r2SCAN+rVV10 predicts that Bi<sub>8</sub>CoPt<sub>3</sub> (space group P2/m, #10) has an optical reflectivity R at 450 nm of 63 %, an optical reflectivity R at 550 nm of 61 %, an optical reflectivity R at 633 nm of 60 % and an optical reflectivity R at 650 nm of 60 %.
DFT (r2SCAN) predicts that Mg<sub>2</sub>Pt<sub>5</sub>Si<sub>2</sub>Zn (space group P4/mbm, #127) has an optical reflectivity R at 450 nm of 52 %, an optical reflectivity R at 550 nm of 57 %, an optical reflectivity R at 633 nm of 55 % and an optical reflectivity R at 650 nm of 55 %.
DFT (r2SCAN) gives Ir<sub>6</sub>RuV (space group P4/mmm, #123) an optical reflectivity R at 450 nm of 71 %, an optical reflectivity R at 550 nm of 70 %, an optical reflectivity R at 633 nm of 69 % and an optical reflectivity R at 650 nm of 69 %.
DFT (r2SCAN) predicts that Cu3Au2Zn8 (space group Cmmm) has an optical reflectivity R at 450 nm of 68 %, an optical reflectivity R at 550 nm of 80 %, an optical reflectivity R at 633 nm of 85 % and an optical reflectivity R at 650 nm of 85 %.
DFT (r2SCAN) predicts that GdMg2 (space group Fd-3m) has an optical reflectivity R at 450 nm of 48 %, an optical reflectivity R at 550 nm of 55 %, an optical reflectivity R at 633 nm of 61 % and an optical reflectivity R at 650 nm of 63 %.
DFT (r2SCAN) predicts that C<sub>3</sub>STi<sub>4</sub> (space group P6<sub>3</sub>/mmc, #194) has an optical reflectivity R at 450 nm of 45 %, an optical reflectivity R at 550 nm of 43 %, an optical reflectivity R at 633 nm of 46 % and an optical reflectivity R at 650 nm of 47 %.
DFT (r2SCAN) gives Al<sub>3</sub>TaTi<sub>4</sub> (space group P4/mmm, #123) an optical reflectivity R at 450 nm of 53 %, an optical reflectivity R at 550 nm of 56 %, an optical reflectivity R at 633 nm of 55 % and an optical reflectivity R at 650 nm of 55 %.
DFT (r2SCAN) gives ZnGa7 (space group Fm-3m) an optical reflectivity R at 450 nm of 94 %, an optical reflectivity R at 550 nm of 94 %, an optical reflectivity R at 633 nm of 94 % and an optical reflectivity R at 650 nm of 94 %.
DFT (r2SCAN) predicts that GaNiPtY (space group P6<sub>3</sub>mc, #186) has an optical reflectivity R at 450 nm of 46 %, an optical reflectivity R at 550 nm of 56 %, an optical reflectivity R at 633 nm of 59 % and an optical reflectivity R at 650 nm of 61 %.
DFT (r2SCAN) predicts that PdAuSe2 (space group R-3m) has an optical reflectivity R at 450 nm of 45 %, an optical reflectivity R at 550 nm of 46 %, an optical reflectivity R at 633 nm of 46 % and an optical reflectivity R at 650 nm of 46 %.
DFT (r2SCAN) predicts that Ag<sub>2</sub>HfPd<sub>9</sub> (space group P4/mmm, #123) has an optical reflectivity R at 450 nm of 59 %, an optical reflectivity R at 550 nm of 55 %, an optical reflectivity R at 633 nm of 60 % and an optical reflectivity R at 650 nm of 60 %.
DFT (r2SCAN) predicts that BaLa2Zn6 (space group P6/mmm) has an optical reflectivity R at 450 nm of 44 %, an optical reflectivity R at 550 nm of 64 %, an optical reflectivity R at 633 nm of 61 % and an optical reflectivity R at 650 nm of 62 %.
DFT (r2SCAN) predicts that B<sub>5</sub>La<sub>2</sub>Os<sub>2</sub>Re (space group C2, #5) has an optical reflectivity R at 450 nm of 44 %, an optical reflectivity R at 550 nm of 47 %, an optical reflectivity R at 633 nm of 47 % and an optical reflectivity R at 650 nm of 47 %.
DFT (r2SCAN) gives CuO<sub>6</sub>RhSr<sub>2</sub> (space group I4/m, #87) an optical reflectivity R at 450 nm of 14 %, an optical reflectivity R at 550 nm of 39 %, an optical reflectivity R at 633 nm of 45 % and an optical reflectivity R at 650 nm of 44 %.
r2SCAN+rVV10 gives HfNbSe<sub>4</sub> (space group P2/m, #10) an optical reflectivity R at 450 nm of 24 %, an optical reflectivity R at 550 nm of 29 %, an optical reflectivity R at 633 nm of 40 % and an optical reflectivity R at 650 nm of 41 %.
DFT (r2SCAN) gives CoFe<sub>6</sub>Ni (space group R-3m, #166) an optical reflectivity R at 450 nm of 56 %, an optical reflectivity R at 550 nm of 59 %, an optical reflectivity R at 633 nm of 57 % and an optical reflectivity R at 650 nm of 58 %.
DFT (r2SCAN) gives AgAuHf<sub>2</sub> (space group P4mm, #99) an optical reflectivity R at 450 nm of 57 %, an optical reflectivity R at 550 nm of 50 %, an optical reflectivity R at 633 nm of 50 % and an optical reflectivity R at 650 nm of 51 %.
DFT (r2SCAN) predicts that CoCuGaTi (space group F-43m, #216) has an optical reflectivity R at 450 nm of 42 %, an optical reflectivity R at 550 nm of 44 %, an optical reflectivity R at 633 nm of 49 % and an optical reflectivity R at 650 nm of 51 %.
DFT (r2SCAN) gives As<sub>2</sub>Bi<sub>3</sub>Sc<sub>6</sub>Te (space group C2/m, #12) an optical reflectivity R at 450 nm of 45 %, an optical reflectivity R at 550 nm of 42 %, an optical reflectivity R at 633 nm of 40 % and an optical reflectivity R at 650 nm of 40 %.
DFT (r2SCAN) predicts that PtVS2 (space group R-3m) has an optical reflectivity R at 450 nm of 48 %, an optical reflectivity R at 550 nm of 54 %, an optical reflectivity R at 633 nm of 56 % and an optical reflectivity R at 650 nm of 56 %.
DFT (r2SCAN) predicts that CuIn<sub>4</sub>S<sub>8</sub>Sb (space group R3m, #160) has an optical reflectivity R at 450 nm of 30 %, an optical reflectivity R at 550 nm of 32 %, an optical reflectivity R at 633 nm of 31 % and an optical reflectivity R at 650 nm of 31 %.
DFT (r2SCAN) gives ordered LaGa<sub>0.5</sub>Al<sub>3.5</sub> (space group P4mm, #99) an optical reflectivity R at 450 nm of 61 %, an optical reflectivity R at 550 nm of 58 %, an optical reflectivity R at 633 nm of 60 % and an optical reflectivity R at 650 nm of 60 %.
DFT (r2SCAN) gives BCaPt<sub>4</sub> (space group P6/mmm, #191) an optical reflectivity R at 450 nm of 51 %, an optical reflectivity R at 550 nm of 57 %, an optical reflectivity R at 633 nm of 59 % and an optical reflectivity R at 650 nm of 59 %.
DFT (r2SCAN) gives Hf6VAs2 (space group P-62m) an optical reflectivity R at 450 nm of 50 %, an optical reflectivity R at 550 nm of 51 %, an optical reflectivity R at 633 nm of 55 % and an optical reflectivity R at 650 nm of 56 %.
DFT (r2SCAN) gives Ca<sub>2</sub>OSc<sub>2</sub>Sn<sub>2</sub> (space group I4/mmm, #139) an optical reflectivity R at 450 nm of 40 %, an optical reflectivity R at 550 nm of 37 %, an optical reflectivity R at 633 nm of 41 % and an optical reflectivity R at 650 nm of 40 %.
DFT (r2SCAN) predicts that FePS (space group Pmn2<sub>1</sub>, #31) has an optical reflectivity R at 450 nm of 47 %, an optical reflectivity R at 550 nm of 44 %, an optical reflectivity R at 633 nm of 41 % and an optical reflectivity R at 650 nm of 42 %.
DFT (r2SCAN) predicts that GaPd<sub>12</sub>Sc<sub>3</sub> (space group P4/mmm, #123) has an optical reflectivity R at 450 nm of 68 %, an optical reflectivity R at 550 nm of 59 %, an optical reflectivity R at 633 nm of 53 % and an optical reflectivity R at 650 nm of 52 %.
DFT (r2SCAN) gives AlAu<sub>2</sub>YZn (space group I-4m2, #119) an optical reflectivity R at 450 nm of 50 %, an optical reflectivity R at 550 nm of 50 %, an optical reflectivity R at 633 nm of 69 % and an optical reflectivity R at 650 nm of 74 %.
DFT (r2SCAN) predicts that Zr2SiSb3 (space group P-4m2) has an optical reflectivity R at 450 nm of 53 %, an optical reflectivity R at 550 nm of 57 %, an optical reflectivity R at 633 nm of 53 % and an optical reflectivity R at 650 nm of 51 %.
DFT (r2SCAN) gives Sr3Au2P4 (space group C2/m) an optical reflectivity R at 450 nm of 36 %, an optical reflectivity R at 550 nm of 37 %, an optical reflectivity R at 633 nm of 40 % and an optical reflectivity R at 650 nm of 41 %.
DFT (r2SCAN) gives PdAuBi (space group I4mm) an optical reflectivity R at 450 nm of 61 %, an optical reflectivity R at 550 nm of 57 %, an optical reflectivity R at 633 nm of 55 % and an optical reflectivity R at 650 nm of 55 %.
DFT (r2SCAN) predicts that AlGa<sub>4</sub>IrSc (space group P4/mmm, #123) has an optical reflectivity R at 450 nm of 49 %, an optical reflectivity R at 550 nm of 55 %, an optical reflectivity R at 633 nm of 58 % and an optical reflectivity R at 650 nm of 59 %.